| formula | case | functional | remark | result |
|---|---|---|---|---|
| oxidative attack of aqueous H2O2 on the Ge–Si bond of the Ge(OSiH3)2(SiH3)-SiH3 cluster used to model SiGe below its native oxide | 3 additional explicit water molecules, 1 M etchant, stepwise oxidation, alternative to the lowest pathway found | ωB97M-V/C-PCM//B3LYP-D4 | this method missed its lab check; ωB97M-V's barriers for Ge and SiGe are far above those from measured etch rates | effective activation Gibbs energy at 25 °C (maximum rise above the lowest preceding minimum, reactants included) 110.1 kJ mol⁻¹ |
| the aqueous cleavage of the Si-F bond of Si(OSiH3)2(OH)-F (a cluster model of fluorinated SiO2) by water | 3 further explicit waters, in pure water, an alternative to the lowest path found, associative path | r2SCAN-D4/SMD//B3LYP-D4 | this method missed its lab check | effective activation Gibbs energy at 25 °C (maximum rise above the lowest preceding minimum, reactants included) 63.5 kJ mol⁻¹ |
| Si-N bond breaking in silicon nitride (modeled by the cluster Si(NH2)3-N(SiH3)2) by an aqueous F⁻/NH4⁺ etchant | associative alternative to the most favorable pathway found, 1 M etchant as a preformed complex, 3 added explicit waters | ωB97M-V/SMD//B3LYP-D4 | this method missed its lab check; ωB97M-V's Si-N barriers are far below those from measured etch rates | effective activation Gibbs energy at 25 °C (maximum rise above the lowest preceding minimum, reactants included) 87.0 kJ mol⁻¹ |
| SiH2(NH2)–NHSiH3 + HF reaction in water (Si–N cleavage, cluster model of H-rich nitride or polysilazane) | 3 additional explicit H₂O, etchant at 1 mol L⁻¹, associative reaction path | ωB97M-V/SMD//B3LYP-D4 | this method missed its lab check; probably overstates the barrier, as another protonated group would leave first; ωB97M-V's Si-N barriers are far below those from measured etch rates | effective activation Gibbs energy at 25 °C (maximum rise above the lowest preceding minimum, reactants included) 65.0 kJ mol⁻¹; log₁₀(k_TST/s⁻¹) per bond (25 °C, [etchant] = 1 M) 1.4; common logarithm of the per-bond second-order rate constant k_2 in L mol⁻¹ s⁻¹ (Eyring theory, 25 °C, infinite dilution) 9.0 |
| aqueous reaction of HF2⁻ with [Ga(OH)3-OSi(OH)3]⁻ (a cluster representing a silicate of Ga) that breaks the Ga–O bond | 3 addl. explicit H2O, 1 M etchant, alt. path (not lowest found), ligand association at the metal first | PBE0-D3(BJ)/SMD//B3LYP-D4 | this method missed its lab check; continuum solvation is poor at so high a charge; the metal has fewer neighbors than in many solids, so may react far more easily than its film; the metal may hold too few waters; ωB97M-V's barriers on metals are below measured ones; forms with a further bridge, which can be much lower, were left out | effective activation Gibbs energy at 25 °C (maximum rise above the lowest preceding minimum, reactants included) 40.4 kJ mol⁻¹ |
| silicon–fluorine bond cleavage in Si(OH)3-F by H3PO4 under aqueous conditions | 3 additional explicit waters, etchant concentration 1 mol/L, associative mechanism, alternative to the lowest-energy path located | r2SCAN-D4/SMD//B3LYP-D4 | this method missed its lab check | effective activation Gibbs energy at 25 °C (maximum rise above the lowest preceding minimum, reactants included) 62.8 kJ mol⁻¹ |
| oxidation of the Ge–Si bond in the SiGe cluster model GeH2(SiH3)-SiH3 by HO2⁻ in water | 1 further explicit water, etchant at 1 mol/L, an alternative to the lowest path found, multistep oxidation | ωB97M-V/SMD//B3LYP-D4 | this method missed its lab check; rough, as a constrained structure stands in for a saddle; with so few waters the separated reactants lie too high, so the etchant seems too reactive; ωB97M-V's barriers for Ge and SiGe are far above those from measured etch rates | effective activation Gibbs energy at 25 °C (maximum rise above the lowest preceding minimum, reactants included) 35.6 kJ mol⁻¹ |
| the aqueous cleavage of the Si-O bond of SiF3-OSO2OH (a cluster model of SiO2 in sulfuric acid) by H3PO4 | 3 further explicit waters, etchant at 1 mol/L, an alternative to the lowest path found, associative path | r2SCAN-D4/SMD//B3LYP-D4 | this method missed its lab check | effective activation Gibbs energy at 25 °C (maximum rise above the lowest preceding minimum, reactants included) 32.2 kJ mol⁻¹ |
| the aqueous oxidation of the Si-Si bond of Si(SiH3)(OH)2-SiH3 (a cluster model of silicon) by H2O2 with NH3 | 3 further explicit waters, etchant at 1 mol/L, its parts already together, multistep oxidation | LC-ωPBE-D3(BJ)/SMD//B3LYP-D4 | this method missed its lab check | effective activation Gibbs energy at 25 °C (maximum rise above the lowest preceding minimum, reactants included) 62.1 kJ mol⁻¹; log₁₀(k_TST/s⁻¹) per bond (25 °C, [preassociated etchant] = 1 M) 1.9 |
| combined attack of H3PO4(aq) and H3O⁺(aq) that cleaves the Si–N bond in silicon nitride modeled as the cluster Si(NHSiH3)2(OH)-NHSiH3 | extra explicit H2O: 3, etchant: 1 mol/L, preassociated, mechanism: associative | LC-ωPBE-D3(BJ)/SMD//B3LYP-D4 | this method missed its lab check; ωB97M-V's Si-N barriers are far below those from measured etch rates | effective activation Gibbs energy at 25 °C (maximum rise above the lowest preceding minimum, reactants included) 30.0 kJ mol⁻¹; log₁₀(k_TST/s⁻¹) per bond (25 °C, [preassociated etchant] = 1 M) 7.5 |
| H2SO4-aided reaction of Si(NHSiH3)2F-NHSiH3 (SiN cluster model) with liquid water to break the Si-N bond | extra explicit H2O: 3, etchant: 1 mol/L, preassociated, mechanism: associative | r2SCAN-D4/SMD//B3LYP-D4 | this method missed its lab check; ωB97M-V's Si-N barriers are far below those from measured etch rates | effective activation Gibbs energy at 25 °C (maximum rise above the lowest preceding minimum, reactants and off-path minima included) 60.4 kJ mol⁻¹; log₁₀(k_TST/s⁻¹) per bond (25 °C, [preassociated etchant] = 1 M) 2.2 |
| aqueous oxidation of the Si-Si bond of Si(OSiH3)(SiH3)(OH)-SiH3 (a cluster model of silicon with oxygen) by H2O2 | 3 additional explicit water molecules, 1 M etchant, stepwise oxidation, alternative to the lowest pathway found | ωB97M-V/C-PCM//B3LYP-D4 | this method missed its lab check | effective activation Gibbs energy at 25 °C (maximum rise above the lowest preceding minimum, reactants included) 105.4 kJ mol⁻¹ |
| aqueous oxidation of the Si-H bond of Si(OSiH3)3-H (a cluster model of silicon's native oxide) by H2O2 with F⁻ | stepwise oxidation mechanism, with 3 additional explicit waters, etchant as a preformed complex at 1 M | ωB97M-V/C-PCM//B3LYP-D4 | this method missed its lab check; probably too high, as this functional overestimates saddles with a long O-O bond | effective activation Gibbs energy at 25 °C (maximum rise above the lowest preceding minimum, reactants included) 111.2 kJ mol⁻¹; log₁₀(k_TST/s⁻¹) per bond (25 °C, [preassociated etchant] = 1 M) -6.7 |
| hydrolysis of the Si-O bond in SiF3-OB(OH)2 (a borosilicate glass cluster model) by water in aqueous solution | 3 additional explicit water molecules, pure water, associative mechanism | LC-ωPBE-D3(BJ)/SMD//B3LYP-D4 | this method missed its lab check | effective activation Gibbs energy at 25 °C (maximum rise above the lowest preceding minimum, reactants included) 30.9 kJ mol⁻¹; log10 of the reaction rate per bond in 1/s from the Eyring equation for pure water at 25 °C 7.4 |
| the aqueous cleavage of the Y-O bond of Y(OH)2(H2O)-OY(OH)2(H2O) (a cluster model of Y2O3) by HCl | 3 further explicit waters, etchant at 1 mol/L, its parts already together, a path on which the metal first binds the new group | LC-ωPBE-D3(BJ)/SMD//B3LYP-D4 | this method missed its lab check; the metal has fewer neighbors than in many solids, so may react far more easily than its film; the metal may hold too few waters; ωB97M-V's barriers on metals are below measured ones; forms with a further bridge, which can be much lower, were left out | effective activation Gibbs energy at 25 °C (maximum rise above the lowest preceding minimum, reactants included) 50.6 kJ mol⁻¹; log₁₀(k_TST/s⁻¹) per bond (25 °C, [preassociated etchant] = 1 M) 3.9 |
| wet-etch step in which aqueous HF cleaves the Si-H bond on silicon (modeled as the cluster Si(SiH3)3-H) | extra explicit H2O: 3, etchant: 1 mol/L, pathway: direct, no adduct | ωB97M-V/C-PCM//B3LYP-D4 | this method missed its lab check | effective activation Gibbs energy at 25 °C (maximum rise above the lowest preceding minimum, reactants included) 117.1 kJ mol⁻¹; log₁₀(k_TST/s⁻¹) per bond (25 °C, [etchant] = 1 M) -7.7 |
| oxidation of the Ge–Si bond in the SiGe cluster model Ge(SiH3)(OH)2-SiH3 by ClO⁻ in water | +3 explicit H2O, 1 M etchant, 1-step oxidation, alternative to the lowest route found | ωB97M-V/SMD//B3LYP-D4 | this method missed its lab check; ωB97M-V's barriers for Ge and SiGe are far above those from measured etch rates | effective activation Gibbs energy at 25 °C (maximum rise above the lowest preceding minimum, reactants included) 47.4 kJ mol⁻¹ |
| the aqueous cleavage of the Ge-Ge bond of GeH(GeH3)(SiH3)-GeH3 (a cluster model of SiGe) by HF2⁻ | 3 further explicit waters, etchant at 1 mol/L, direct path with no adduct | ωB97M-V/SMD//B3LYP-D4 | this method missed its lab check; ωB97M-V's barriers for Ge and SiGe are far above those from measured etch rates | effective activation Gibbs energy at 25 °C (maximum rise above the lowest preceding minimum, reactants included) 148.6 kJ mol⁻¹; log₁₀(k_TST/s⁻¹) per bond (25 °C, [etchant] = 1 M) -13.2; common logarithm of the per-bond second-order rate constant k_2 in L mol⁻¹ s⁻¹ (Eyring theory, 25 °C, infinite dilution) -13.2 |
| aqueous scission of the tin–oxygen bond in Sn(OH)2F-OSn(OH)3 (a molecular model for SnO2) by HF in the presence of H3O⁺ | 3 additional H2O treated explicitly, pre-associated etchant at 1 mol dm⁻³, initial addition of the new group to the metal as an alternative to the lowest route found | r2SCAN-D4/SMD//B3LYP-D4 | this method missed its lab check; the vibrations don't confirm a saddle; the metal has fewer neighbors than in many solids, so may react far more easily than its film; the metal may hold too few waters; ωB97M-V's barriers on metals are below measured ones; forms with a further bridge, which can be much lower, were left out | effective activation Gibbs energy at 25 °C (maximum rise above the lowest preceding minimum, reactants included) 68.0 kJ mol⁻¹ |
| oxidation of the Ge–Si bond in the SiGe cluster model Ge(OH)3-SiH3 by HO2⁻ in water | microsolvated by 3 additional H2O, c(etchant) = 1 mol/L, oxidation in multiple steps | ωB97M-V/C-PCM//B3LYP-D4 | this method missed its lab check; ωB97M-V's barriers for Ge and SiGe are far above those from measured etch rates | effective activation Gibbs energy at 25 °C (maximum rise above the lowest preceding minimum, reactants included) 84.8 kJ mol⁻¹; log₁₀(k_TST/s⁻¹) per bond (25 °C, [etchant] = 1 M) -2.1 |
| cleavage of the Si–N bond of the silicon nitride cluster model Si(NHSiH3)(NH2)2-NHSiH3 by HF in aqueous solution | 3 additional explicit H₂O, etchant at 1 mol L⁻¹, associative reaction path | ωB97M-V/C-PCM//B3LYP-D4 | this method missed its lab check; probably overstates the barrier, as another protonated group would leave first; ωB97M-V's Si-N barriers are far below those from measured etch rates | effective activation Gibbs energy at 25 °C (maximum rise above the lowest preceding minimum, reactants included) 72.3 kJ mol⁻¹; log₁₀(k_TST/s⁻¹) per bond (25 °C, [etchant] = 1 M) 0.1 |
| aqueous cleavage of the B-O bond of B(OH)2-OSi(OH)3 (a cluster model of borosilicate glass) by water (helped by NH4⁺) | 3 additional explicit waters, etchant concentration 1 mol/L, associative mechanism, alternative to the lowest-energy path located | ωB97M-V/SMD//B3LYP-D4 | this method missed its lab check | effective activation Gibbs energy at 25 °C (maximum rise above the lowest preceding minimum, reactants included) 69.2 kJ mol⁻¹ |
| aqueous acid attack by H3O⁺ on cluster-modeled SiO2 (Si(OH)3-OSiH3) with hydrolytic Si-O bond rupture | 2 additional explicit H₂O, etchant at 1 mol L⁻¹, associative reaction path | r2SCAN-D4/SMD//B3LYP-D4 | this method missed its lab check; probably too high, as the hydronium must stay beside the bond | effective activation Gibbs energy at 25 °C (maximum rise above the lowest preceding minimum, reactants included) 79.3 kJ mol⁻¹; log₁₀(k_TST/s⁻¹) per bond (25 °C, [etchant] = 1 M) -1.1 |
| attack of OH⁻ in water that breaks the Si-Si dimer bond (Si(OH)-Si) of a nine-atom Si(100) cage capped with H (a silicon cluster model) | extra explicit H2O: 3, etchant: 1 mol/L, pathway: direct, no adduct | LC-ωPBE-D3(BJ)/SMD//B3LYP-D4 | this method missed its lab check; a lower path may exist | effective activation Gibbs energy at 25 °C (maximum rise above the lowest preceding minimum, reactants included) 69.9 kJ mol⁻¹; log₁₀(k_TST/s⁻¹) per bond (25 °C, [etchant] = 1 M) 0.5 |